gaseous Si(NCO), name: (isocyanato)silicon
functional: ωB97M-V without VV10//ωB97X-D3(BJ)
dipole moment: 1.33 D

H$_2$Se/Rh(111), clean surface, molecular adsorption, coverage 1.01 nm⁻²
functional: r2SCAN+rVV10
remark: at best metastable, as a reacted form is lower in r2SCAN+rVV10
shortest bond from adsorbate Se to surface Rh: 2.40 Å
largest change in Se-H bond length on adsorption: 0.022 Å

gas-phase dissociative ionization e⁻ + MeCHO → HCO⁺ + CH3 + 2 e⁻, parent molecule: acetaldehyde
functional: CCSD(T)//ωB97X-D3(BJ)
thermochemical threshold energy at 0 K: 11.67 eV

amorphous HfO2 with 6.7 F per nm², ligand transfer F* + Hacac → acac* + HF, which hands acac to a top Hf atom (originally bonded to 5 F and 1 O), 1.19 nm² cell
functional: r2SCAN+rVV10
remark: one patch of a glass that a learned potential made; the surface is metastable, as it has a lower form
zero-point correction to the adsorption energy before reaction: 0.03 eV

ZrSi$_2$ (Cmcm), cobalt at the silicon position (Co$_\text{Si}$), 4c silicon site, first neighbor another silicon atom 2.60 Å away
functional: GGA-PBEsol
remark: not checked against measurements; it's magnetic in only some functionals
formation energy relative to that of Co's most stable site (extreme Zr-rich limit, where a native defect costs no energy): 0.00 eV
formation energy relative to that of Co's most stable site (extreme Si-rich limit, where a native defect costs no energy): 2.10 eV
formation energy relative to that of Co's most stable site (chemical potentials midway between their two extremes): 0.00 eV

gaseous ZnBrI, name: bromoiodozinc
functional: binary-encounter-Bethe (BEB) theory on Hartree-Fock orbitals with an ωB97M-V threshold
remark: not checked against measurements
electron-impact ionization rate coefficient (Maxwellian electrons, kT = 2 eV): 5e-16 m³/s
electron-impact ionization rate coefficient (Maxwellian electrons, kT = 3 eV): 3.9e-15 m³/s
electron-impact ionization rate coefficient (Maxwellian electrons, kT = 5 eV): 2.3e-14 m³/s
electron-impact ionization rate coefficient (Maxwellian electrons, kT = 10 eV): 1e-13 m³/s

gaseous ReOF4, name: tetrafluorooxorhenium
functional: ωB97X-D3(BJ)
Re-O distance: 1.641 Å
Re-F distance (center to ligand): 1.854 Å
smallest F-Re-F angle: 85 degrees
largest F-Re-F angle: 144 degrees
F-Re-O angle: 108 degrees

diamond cubic Si (Fd-3m), In on Si's site next to interstitial C, charge 0, spin 1/2, about Cs symmetry, nucleus: Si with 1 C at 1.81 Å and 3 Si at 2.33 to 2.39 Å, 1.81 Å from the atom with the most spin
functional: HSE06
remark: sensitive to the k-mesh
net spin on the atom (in its Voronoi cell): 0.015 electrons
net s spin on the atom (in its PAW sphere): -0.003 electrons
net p spin on the atom (in its PAW sphere): -0.009 electrons
net d spin on the atom (in its PAW sphere): 0.011 electrons

gas-phase dissociation iPrCpH → C8H11 (SMILES C[C](C)C1=CC=CC1) + H, parent molecule: 1-isopropylcyclopentadiene
functional: r2SCAN-D4//ωB97X-D3(BJ)
remark: not checked against measurements
bond dissociation energy at 0 K: 2.90 eV

gas-phase DI channel e⁻ + CHFCl → 2e⁻ + CFCl⁺ + H
functional: PBE0-D3(BJ)//ωB97X-D3(BJ)
remark: not checked against measurements
thermochemical threshold energy at 0 K: 13.28 eV

a-InGaZnO$_4$ model prepared by cooling at 270 K/ps, H atom (neighbours Zn at 1.78 Å (which has 3 O), Zn at 1.85 Å (5 O), In at 2.28 Å (5 O); nearest O at 2.83 and 2.92 Å) at an O vacancy holding one H (charge +1; as H on metal; the missing O was bonded to 2 In and 2 Zn; nearest metals Zn at 2.0 Å, Zn at 2.0 Å, In at 2.1 Å, Zn at 3.2 Å and Ga at 3.3 Å)
functional: r²SCAN
remark: such values missed their lab check, which had only other elements; a learned potential made the glass; includes a lasting rearrangement of the glass
quadrupole coupling C_Q of ²H: 0.037 MHz
field-gradient asymmetry η: 0.64

4H-SiC, complex of a carbon vacancy and interstitial hydrogen (V$_\text{C}$–H$_\text{i}$), most stable geometry for each charge state
functional: HSE06
remark: not checked against measurements
change in formation energy at a hydrostatic volume change of -1.5% (charge +1, Fermi level at the valence band top): 22 meV
change in formation energy at a hydrostatic volume change of +1.5% (charge +1, Fermi level at the valence band top): -29 meV
change in formation energy at -1% strain under uniaxial stress along [100] in the most favourable orientation (charge +1, Fermi level at the valence band top): -49 meV
change in formation energy at +1% strain under uniaxial stress along [100] in the most favourable orientation (charge +1, Fermi level at the valence band top): -1 meV

OH-terminated amorphous SiO$_2$ (4.1 OH nm⁻²), reaction [C4H11O2Si]* + Ru(tmm)(CO)3 → [C4H11O2Si]Ru(tmm)(CO)2* + CO (Ru(tmm)(CO)3 = tricarbonyl(trimethylenemethane)ruthenium) at a full inhibitor layer of butyltrihydroxysilane (bound by Si(nBu)(OH)3 + H* → SiC4H11O2* + H2O; 2.8 per nm²), A = 1.45 nm², P = 10 Pa
functional: transition-state theory on optB88-vdW//r2SCAN+rVV10
remark: not checked against measurements; one patch of a glass that a learned potential made; the separated products may be too high; the slab has a lower form; with estimated vibrations
Arrhenius activation energy of desorption of the gaseous product (250 °C): 0.33 eV
log10 of the rate constant of desorption of the gaseous product in s⁻¹ (250 °C): 12.0

amorphous multicomponent oxide with In, Ga and Zn cations in a mole ratio of 2:1:3, O atom (bonded to 2 In and 1 Zn; 3.09 Å from the defect) at an O vacancy (charge +2; the missing O was bonded to 2 In and 1 Zn; nearest metals Zn at 2.1 Å, In at 2.2 Å, In at 2.3 Å, In at 3.3 Å and Zn at 3.5 Å)
functional: r²SCAN
remark: not checked against measurements; a learned potential made the glass; without the cell's charged background, about 0.2 eV higher per unit of positive charge; with the core hole its sign may differ
initial-state O 1s binding-energy shift (relative to its element's mean in the defect-free film): -0.87 eV
initial-state O 1s binding-energy shift (relative to the same atom without the defect): 0.29 eV

bare C54 TiSi$_2$(001) surface, tetrakis(dimethylamido)hafnium adsorbed on a full inhibitor layer of butylphosphonic acid (bound by BuPO3H2 → PC4H10O3* + H*; 3.8 per nm²), supercell area of 1.57 nm²
functional: transition-state theory on r2SCAN+rVV10
remark: not checked against measurements; the slab has a lower form; with estimated vibrations
Arrhenius activation energy of molecular desorption (250 °C): 0.74 eV
log10 of the prefactor of molecular desorption in s⁻¹ (250 °C): 19.1
log10 of the rate constant of molecular desorption in s⁻¹ (150 °C): 10.3
log10 of the rate constant of molecular desorption in s⁻¹ (250 °C): 12.0

gas-phase abstraction Ru(PhEt)(chd) + CH3 → Ru(cyclo[CH2CHCHCHCHCH])(PhEt) + CH4, PhEt: ethylbenzene, chd: 1,3-cyclohexadiene
functional: ωB97X-D3(BJ)
Hirshfeld charge on the Ru in the first product: 0.29 e
C-H distance (new bond in the second product): 1.10 Å
C-H Mayer bond order (new bond in the second product): 1.00
Hirshfeld charge on the C in the second product: -0.17 e

alpha-Al$_2$O$_3$ (R$\bar{3}$c), interstitial ruthenium (Ru$_\text{i}$), total magnetic moment 1 μB for q = -1 and 0 μB for q = -2
functional: HSE06
remark: one charge is never the lowest (negative U); such barriers missed their lab check, and real ones can be far lower
classical capture barrier from the configuration-coordinate curves (electron capture at charge -1): 0.00 eV
Marcus capture barrier (electron capture at charge -1): 0.00 eV

amorphous organosilicate dielectric (SiCOH) with a CH$_2$ bridge fraction of 0.25 (model composition Si$_{32}$C$_{16}$O$_{48}$H$_{32}$), reaction Si-O + HCl → Si-Cl + H-O of one molecule with one Si-O bond, for one representative 1.62 Å Si–O bond, attacked Si coordinated by 3 O and 1 C, leaving O by 2 Si, Si–O–Si angle 142°
functional: r2SCAN+rVV10
remark: this method missed its lab check on reaction energies; the glass is a bond-switching model; the attacked bond doesn't fully break
reaction energy (from the free gas and the empty glass, negative if favourable): 1.46 eV

gas-phase dissociation Zn(tBu)2⁺ → Zn(tBu)⁺ + tBu
functional: ωB97M-V//ωB97X-D3(BJ)
remark: not checked against measurements
dissociation energy at 0 K: 1.64 eV

gas-phase DEA with rearrangement of the fragment anion (e⁻ + Pt(OAc)$_2$ → Pt(OAc)⁻ + OAc)
functional: r2SCAN-D4//ωB97X-D3(BJ)
remark: not checked against measurements
thermochemical threshold energy at 0 K: 2.56 eV

the gas-phase dissociative electron attachment e⁻ + SnCl3(O2CH) → SnCl3 + O2CH⁻
functional: r2SCAN-D4//ωB97X-D3(BJ)
remark: not checked against measurements
thermochemical threshold energy at 0 K: 0.07 eV

PhEt adsorbed on Mo(110), PhEt: ethylbenzene
functional: detailed balance with unit sticking on optB88-vdW//rev-vdW-DF2
remark: the same calculation in rev-vdW-DF2 missed its lab check on binding energies
log10 of the desorption rate constant in s⁻¹ (200 °C): -8.6
log10 of the desorption rate constant in s⁻¹ (300 °C): -3.9
log10 of the desorption rate constant in s⁻¹ (400 °C): -0.7

O vacancy plus added NH near the interface between amorphous Al$_2$O$_3$ and the amorphous InGaZnO$_4$ beneath it, 0.6 Å deep in a-Al$_2$O$_3$, measured from interface 1
functional: r²SCAN
remark: one site in one model; a lower structure may be missing; the passivant doesn't stay bonded at the defect; not checked against measurements
binding energy (positive if bound) relative to a free NH radical (charge +2 before and after): 0.80 eV
binding energy (positive if bound) relative to a free NH radical (Fermi level at the VBM of amorphous InGaZnO4): 0.80 eV
binding energy (positive if bound) relative to a free NH radical (Fermi level at mid-gap of amorphous InGaZnO4): 1.70 eV
binding energy (positive if bound) relative to a free NH radical (Fermi level at the CBM of amorphous InGaZnO4): 3.21 eV

the gas-phase dissociative electron attachment e⁻ + Ta(SH)3 → Ta(SH)2⁻ + SH
functional: CCSD(T)//ωB97X-D3(BJ)
remark: not checked against measurements; a ground state's spin is unsure; the neutral has a lower form
thermochemical threshold energy at 0 K: 2.50 eV

Cu$_2$O(100) with 5.6 bridging OH per 100 Å² (model for the native oxide on copper), reaction O-[C6H11]* + Hf(NMe2)4 → O-Hf(NMe2)3* + [C6H11]NMe2 (Hf(NMe2)4 = tetrakis(dimethylamido)hafnium) at a full inhibitor layer of 3-hexyne (bound by hexyne + H* → C6H11*; 2.8 per nm²), less one molecule per cell,, supercell area of 1.43 nm²
functional: rev-vdW-DF2//r2SCAN+rVV10
remark: not checked against measurements; an unconfirmed saddle
transition-state energy (relative to the separated reactants): 1.01 eV
activation barrier (from the adsorbed state): 1.72 eV

TiC (Fm$\bar{3}$m), interstitial boron (B$_\text{i}$), lowest-energy site, B coordinated by 4 C and 4 Ti, B from B$_2$H$_6$ with H$_2$ as by-product
functional: PBEsol on rescaled r2SCAN geometries
remark: not checked against measurements
solution energy (without zero-point energy): 1.77 eV
solution energy (with zero-point energy from r2SCAN): 1.46 eV

Si$_3$N$_4$/Si(111) interface, Si atom (bonded to 1 H at 1.47 Å and 3 N at 1.69 to 1.79 Å; 1.7 Å from the defect's centre; 3.6 Å into the amorphous Si3N4 from the interface) at an N dangling bond (backed by three Si) (charge -1; 5.1 Å into the amorphous Si3N4 from the interface) in a stack
functional: HSE06 ΔSCF
remark: atoms' shifts narrowly missed their lab check; one small model of the interface; the frozen core made Si's shifts 12% too large in test molecules; includes this model's interface dipole
core-level Si 2p binding-energy shift (relative to the mean line inside the Si without the defect): 1.39 eV

cyclic adsorbate cyclo[C(C)CCCHCHCH] on a Ru(10$\bar{1}$5) slab
functional: rev-vdW-DF2
shortest bond from adsorbate C to surface Ru: 2.01 Å
longest C-C bond length within the adsorbate: 1.46 Å

amorphous Ga-Zn-O with Ga:Zn = 5:1, Ga atom (neighbours O at 1.82, 1.84, 1.89 and 1.90 Å; nearest metal Ga at 2.80 Å; 6.34 Å from the defect) at an O vacancy holding one H (charge 0; as H on metal; the missing O was bonded to 2 Ga and 2 Zn; nearest metals Zn at 1.8 Å, Ga at 1.9 Å, Zn at 2.2 Å, Ga at 2.3 Å and Ga at 3.2 Å)
functional: LAK on r2SCAN geometries
remark: a learned potential made the glass; this form is never the stable one in HSE06
net s spin on the atom (in its PAW sphere): 0.002 electrons
net p spin on the atom (in its PAW sphere): 0.002 electrons
net d spin on the atom (in its PAW sphere): 0.001 electrons

inward diffusion of O at the Al/Ir-terminated IrAl(110) surface, 2.0 O atoms/nm², from its most stable site on the surface to that up to 2.15 Å deep
functional: r2SCAN+rVV10 on rescaled rev-vdW-DF2 geometries
remark: not checked against measurements
overall barrier (without zero-point energy): 3.91 eV

gaseous InCl2(NiPr2), name: dichloro(diisopropylamido)indium
functional: ωB97M-V//ωB97X-D3(BJ)
In 5s share of the extra electron's orbital in the relaxed anion: 35 %
In 5p share of the extra electron's orbital in the relaxed anion: 22 %
Cl 3p share of the extra electron's orbital in the relaxed anion: 17 %
N 2p share of the extra electron's orbital in the relaxed anion: 14 %
share of the extra electron's orbital in the relaxed anion that lies outside the free atoms' occupied shells: 5 %
root-mean-square radius of the extra electron's orbital in the relaxed anion: 2.2 Å

individual Cu atom on an uncovered GaN(10$\bar{1}$0) substrate
functional: rev-vdW-DF2
remark: the same calculation in r2SCAN+rVV10 missed its lab check on barriers
hopping diffusion barrier in the easiest direction: 0.520 eV
hopping diffusion barrier in the second easiest direction: 1.018 eV